| Compound | Space group | Case | Functional | Remark | Result |
|---|---|---|---|---|---|
| hexagonal CoRh(10-10) | P6_3/mmc, #194 | 4.6 Å film | DFT (PBE) | - | density of states within about 0.2 eV of the Fermi level 1.363 states/eV per atom; spin polarisation near the Fermi level -30.54 %; largest spin moment on one atom 1.927 μB |
| moncheite (PtTe2) | - | (11-20) face, 6.1 Å film | DFT (PBEsol) | doubtful | density of states within about 0.2 eV of the Fermi level 0.472 states/eV per atom |
| AuCu3-type YSn3 | Pm-3m | (111) surface, 5.4 Å film | DFT-LDA | doubtful | density of states within about 0.2 eV of the Fermi level 0.572 states/eV per atom |
| cubic ordered In0.5Ga0.5(110) | Pm-3m, #221 | 7.5 Å film | DFT (PBEsol) | - | density of states within about 0.2 eV of the Fermi level 0.470 states/eV per atom |